DFT results

PBE predicts that HfSi (space group Cmmm) (on the lattice of TiSi) has an average nearest-neighbor distance of 2.641 angstrom and an average distance from the Hf site to its 12 nearest neighbors of 2.749 angstrom. PBE gives a sheet of MgSnS2 (+2% uniaxial strain along a shortest lattice vector) a calculated bandgap of 1.49 eV. MACE-MPA-0 (machine-learned potential) gives AlTaS4 (space group Cmmm) (-1% uniaxial strain along [100]) an energy difference ΔE with respect to the unstrained lattice of 1.281 meV atom⁻¹ and an axial stress under uniaxial loading (tensile positive) of -2.002 GPa. PBEsol predicts that AlBN2 (space group Pmc21) (+2% uniaxial strain along [100]) (remark: doubtful) has a hole effective mass (harmonic mean over directions) of 0.986 m0. HSE06+D3(BJ)-ATM predicts that TiSi2O6 (space group C2) (+2% biaxial strain in the (100) plane) has a calculated bandgap of 6.04 eV. PBE+U gives Ag4VMn3O8 (space group P2/m) a cell parameter a of 5.591 angstrom, a b lattice parameter of 5.994 angstrom, a c-axis lattice parameter of 6.411 angstrom and a conventional-cell β of 103.1 deg. PBE predicts that a sheet of NiClI (remark: doubtful) has a valence band maximum below the vacuum level of 5.82 eV. MEAM (force field) gives NiAl2 (space group P-3m1) a lowest Γ-point phonon frequency excluding acoustic modes (imaginary reported as negative) of 205.3 cm^-1.